Within N12, a substitutional tantalum impurity at the aluminum site in D0c Pt3Al (1/8 substitution) (remark: doubtful: it includes the strain energy of another functional's geometry) is found to have a substitution energy of -0.1 eV.

Within GGA-PBEsol, a substitutional hafnium impurity at the indium site in copper indium ditelluride in I-42d, No. 122 (1/8 substitution) is found to have a substitution energy of 0.6 eV.

Within HSE, Cd substituting for In in In2MnTeO8 in Cmmm (1 in 4) (remark: doubtful: it includes the strain energy of another functional's geometry) is found to have a substitution energy of 3.8 eV.

Within GGA-PBEsol, a substitutional gold impurity at the zinc site in MoZn6 in Fm-3m, No. 225 (1/24 substitution) is found to have a substitution energy of 0.3 eV.